TaCo4P3 (space group Imm2, #44) by r2SCAN -> bulk modulus B 216 GPa